Computed values

An H atom (neighbours Zn at 1.64 Å (which has 2 O), Zn at 1.71 Å (4 O); nearest O at 2.57 and 2.82 Å) at an O vacancy with one H 2.9 Å away (charge -1; as H on metal; the missing O was bonded to 4 Zn; the metals nearest to the vacant site are Zn at 1.1 Å, Zn at 1.6 Å, Zn at 2.2 Å, Zn at 3.2 Å and Zn at 3.3 Å) in amorphous In-Ga-Zn oxide (In:Ga:Zn = 1:1:4) was studied in HSE06 on r2SCAN geometries (remark: such values missed their lab check, which had only other elements; a learned potential made the glass; metals trap two of the electrons, and in HSE06 such forms are almost never as stable as charge +1; includes a lasting rearrangement of the glass), where its nuclear quadrupole coupling constant C_Q of ²H equals 0.068 MHz and its asymmetry η_Q of the quadrupole coupling tensor equals 0.40.

*Si3H8 decomposition to *SiH3SiH2 + *SiH3 over the Si-terminated (111) facet of NiSi2 already covered by 15.6 Ni adatoms per nm² (supercell area of 1.15 nm²) was studied in harmonic transition-state theory on optB88-vdW//rev-vdW-DF2 (remark: the same calculation in rev-vdW-DF2 missed its lab check on clean surfaces' barriers; an adsorbate has partly split; it may split as it lands; the barrier may be far too high, as the path may not begin at the reactant's lowest pose; the saddle is mainly another motion than the bond's breaking), where its decadic logarithm of the forward rate coefficient in s⁻¹ at 200 °C equals 5.1, its decadic logarithm of the forward rate coefficient in s⁻¹ at 300 °C equals 6.4 and its decadic logarithm of the forward rate coefficient in s⁻¹ at 400 °C equals 7.4.

Within LC-ωPBE-D3(BJ)/SMD//B3LYP-D4, aqueous Sc-O scission with HF2⁻ as the etching species (ScF2(H2O)-OSc(OH)2(H2O) cluster for Sc2O3) (3 added explicit waters, c(etchant) = 1 mol/L, via initial addition of the new group to the metal) (remark: this method missed its lab check; the change with temperature is unreliable; the metal has fewer neighbors than in many solids, so may react far more easily than its film; the metal may hold too few waters; ωB97M-V's barriers on metals are below measured ones; forms with a further bridge, which can be much lower, were left out) is found to have a decadic logarithm of the Eyring–Polanyi rate per bond in s⁻¹ at 80 °C with etchant at 1 mol dm⁻³ of 7.7.

Within CCSD(T)//ωB97X-D3(BJ), the Fe(CO)3 + PH3 dissociation channel of the isolated Fe(CO)3(PH3) molecule (remark: not checked against measurements; some of this molecule's thresholds have a large triples correction; a ground state's spin is unsure; spin-contaminated) is found to have a bond dissociation energy (BDE) at 0 K of 1.38 eV.

Within RPBE + harmonic transition-state theory on rescaled r2SCAN geometries and vibrations, O diffusing interstitially in hexagonal VSi2 (vanadium disilicide) [P6222, no. 180] (along [001], the slowest diffusion direction) (remark: not checked against measurements; a lower path may have been missed) is found to have a log₁₀[D(100 °C)/(m² s⁻¹)] of -15.1, a log₁₀[D(400 °C)/(m² s⁻¹)] of -11.3, a log₁₀[D(800 °C)/(m² s⁻¹)] of -9.5, an activation energy for diffusion from the Arrhenius slope at 400 °C of 0.64 eV and a log₁₀ of the diffusivity prefactor in m²/s at 400 °C of -6.5.

A Ga atom (bonded to 4 O; to 5 O without the defect; 2.43 Å from the defect) at an O vacancy (charge +2; the missing O was bonded to 1 In, 2 Ga and 1 Zn; nearest metals In at 2.0 Å, Ga at 2.3 Å, Zn at 2.4 Å, Ga at 2.4 Å and In at 2.7 Å) in non-crystalline In–Ga–Zn oxide with [In]:[Ga]:[Zn] = 1:3:2 was studied in HSE06 on r2SCAN geometries (remark: such values missed their lab check; a learned potential made the glass; includes a lasting rearrangement of the glass), where its ⁷¹Ga C_Q equals 20.1 MHz.

Within DD-RSH-CAM, Zr on Y's site in rhombohedral YOF [R-3m] is found to have a d_min(Zr–O), q = -5 of 2.17 Å and a zirconium displacement from the lattice site in the -5 charge state of 0.42 Å.

a Si vacancy with added H near the interface of SiO2 on Si0.75Ge0.25(001) strained to Si (at a depth of 0.9 Å in the Si0.75Ge0.25 from interface 1) was studied in HSE06 (remark: one site in one model; the defect moves or rebonds away from this site; includes a wider rearrangement of the stack; the passivant doesn't stay bonded at the defect; not checked against measurements), where its passivation reaction energy relative to H2 molecules, with the Fermi level at Si0.75Ge0.25 midgap (negative if exothermic) equals -0.71 eV.